## diamond cubic Si (Fd-3m), Au on Si's site next to Sn on Si's site, net spin 2 μB at charge +1 and 1 μB at charge 0
DFT (r2SCAN) results
remark: the spin is unsure; a lower electronic state was found; from an extrapolated curve; such barriers missed their lab check, and real ones can be far lower
classical hole-capture energy barrier from the crossing of the configuration-coordinate curves, initial charge 0: 0.01 eV

## sapphire (alumina), gold replacing aluminum, total magnetic moment 1 μB for q = -1 and 0 μB for q = -2
DD-r2SCAN results
remark: such barriers missed their lab check, and real ones can be far lower
classical electron-capture energy barrier from the crossing of the configuration-coordinate curves, initial charge -1: 1.76 eV
Marcus barrier for electron capture in charge state -1: 1.55 eV
Marcus barrier for valence-band hole capture by the -2 charge state: 1.69 eV